Simulation summary

## CH3N(CH)NH2(ads) → CH3NCH(ads) + NH2(ads) on Co(0001)
rev-vdW-DF2 results
remark: this method missed its lab check
Ea from the adsorbed reactant: 0.43 eV

## bond scission of adsorbed SiHF3 that gives SiHF2* and F* on iridium (211)
optB88-vdW//rev-vdW-DF2 results
remark: the same calculation in rev-vdW-DF2 missed its lab check; it probably has a faster way to split; DFT didn't follow the whole path
Ea from the adsorbed reactant: 0.83 eV
apparent activation energy relative to the gas-phase reactant: 0.49 eV

## the reaction CO* → C* + O* on Mo(110) precovered with 8.9 C per nm², 1.12 nm² cell
RPBE//rev-vdW-DF2 results
remark: the surface itself rearranges; the layer rearranges into a higher form than its reference, and a lower one may exist; the layer has a lower arrangement that the search missed; may include a further rebuilding of the surface
Ea from the adsorbed reactant: 0.75 eV
reverse Ea relative to isolated adsorbed products: 2.21 eV

## surface decomposition of SiH2F2* to SiH2F* + F* on the Si termination of Mo3Si(110)
RPBE//rev-vdW-DF2 results
Ea from the adsorbed reactant: 0.73 eV
apparent activation energy relative to the gas-phase reactant: -0.14 eV